{"compound": "alpha-Al2O3", "space_group": "R-3c", "system": "chlorine dopant on an oxygen site paired with a nitrogen dopant on an oxygen site, charge +1, spin 1/2, about C1 symmetry, nucleus: Al with 4 O at 1.75 to 2.13 Å, 1 N at 2.02 Å and 1 Cl at 2.15 Å, 2.02 Å from the atom with the most spin", "method": "HSE06", "e²qQ/h of ²⁷Al [MHz]": 7.93, "η": 0.51, "site spin magnetisation (Voronoi-cell integration) [electrons]": 0.008, "net p-electron spin within the atom's projector augmented-wave sphere [electrons]": 0.002, "d-projected spin magnetization within the atom's PAW sphere [electrons]": 0.003}
{"compound": "AlN", "system": "zirconium dopant on an aluminum site, charge -1, spin 1, about C3v symmetry, nucleus: Al with 4 N at 1.86 to 1.93 Å, 2.84 Å from the atom with the most spin, mean of 3 alike", "method": "HSE06", "e²qQ/h of ²⁷Al [MHz]": 1.49, "η": 0.87, "site spin magnetisation (Voronoi-cell integration) [electrons]": 0.070, "net p-electron spin within the atom's projector augmented-wave sphere [electrons]": 0.005, "d-projected spin magnetization within the atom's PAW sphere [electrons]": 0.013}